First-principles data

r²SCAN with HSE06 band edges predicts that Re on the Zn site (Re_{Zn}) in B4 OZn (at the chemical potential limit most favorable to the defect) has a formation energy with the Fermi level at midgap of 0.70 eV.
r²SCAN with HSE06 band edges gives Ti on the Al site (Ti_{Al}) in kappa-Al2O3 (4a site, fractional coordinates 0.17, 0.03, 0, growth limit where the defect forms most readily) a formation energy with the Fermi level at midgap of -0.10 eV.
r²SCAN with HSE06 band edges gives Mn on In's site in InN (F-43m) (in equilibrium with the phases into which the crystal would decompose) (remark: further charges may be stable) a formation energy with the Fermi level at midgap of 0.03 eV.
r²SCAN with HSE06 band edges predicts that F on the O site (F_{O}) in O5V2 (Cc, No. 9) (4a site, fractional coordinates 0.39, 0.24, 0.61, growth limit where the defect forms most readily) (remark: further charges may be stable) has a formation energy with the Fermi level at midgap of -0.72 eV.
r²SCAN with HSE06 band edges gives F on the O site (F_{O}) in Nb3O6Ti (R-3, No. 148) (Wyckoff position 18f (0.08, 0.24, 0.17), at the chemical potential limit most favorable to the defect) (remark: further charges may be stable) a formation energy with the Fermi level at midgap of 0.32 eV.
r²SCAN with HSE06 band edges predicts that the Sc self-interstitial (Sc_{i}) in KO2Sc (R-3m, No. 166) (at the chemical potential limit most favorable to the defect) (remark: further charges may be stable) has a formation energy with the Fermi level at midgap of 3.32 eV.
r²SCAN with HSE06 band edges gives Cl on the O site (Cl_{O}) in Ca2O3Zn (Cmc21, No. 36) (8b position, fractional coordinates 0.15, 0.18, 0.51, optimal growth conditions for forming the defect) (remark: further charges may be stable) a formation energy with the Fermi level at midgap of 0.76 eV.
r²SCAN with HSE06 band edges gives Al on the Mg site (Al_{Mg}) in wadsleyite (Mg2O4Si) (Imma, No. 74) (8g (0.25, 0.63, 0.25), in the defect's most favourable growth limit) (remark: further charges may be stable) a formation energy with the Fermi level at midgap of -0.23 eV.
r²SCAN with HSE06 band edges gives Nb on Ti's site in BaTi2F10 (C2/c) (in the growth that favours it most) (remark: further charges may be stable) a formation energy with the Fermi level at midgap of -2.04 eV.
r²SCAN with HSE06 band edges predicts that N on O's site in Y2Hf2O5Se2 (I4/mmm) (site 8g at 0 0.5 0.1, in the growth that favours it most) (remark: further charges may be stable) has a formation energy with the Fermi level at midgap of 0.23 eV.
r²SCAN with HSE06 band edges gives Gd on the Cu site (Gd_{Cu}) in Cu2O4W (P-1, No. 2) (Wyckoff position 2i (0.22, 0.7, 0.4), at the chemical potential limit that most favours the defect) (remark: further charges may be stable) a formation energy with the Fermi level at midgap of 2.98 eV.
r²SCAN with HSE06 band edges predicts that Mg on the Ga site (Mg_{Ga}) in BaGaNdO4 (P212121, No. 19) (at the chemical potential limit most favorable to the defect) has a formation energy with the Fermi level at midgap of -0.15 eV.
r²SCAN with HSE06 band edges gives Al on the Ti site (Al_{Ti}) in Ruddlesden-Popper Ca3O7Ti2 (at the chemical potential limit most favorable to the defect) a formation energy with the Fermi level at midgap of 0.21 eV.
r²SCAN with HSE06 band edges gives Nb on the W site (Nb_{W}) in Ca3O6W (P21/c, No. 14) (at the chemical potential limit most favorable to the defect) (remark: further charges may be stable) a formation energy with the Fermi level at midgap of 0.24 eV.
r²SCAN with HSE06 band edges gives interstitial Sc in ScWN3 (R3c) (in equilibrium with the phases into which the crystal would decompose) (remark: further charges may be stable) a formation energy with the Fermi level at midgap of 1.06 eV.
r²SCAN with HSE06 band edges predicts that Mg on Ga's site in BaGa(BO3)F2 (P63/m) (in the growth that favours it most) (remark: further charges may be stable) has a formation energy with the Fermi level at midgap of 0.26 eV.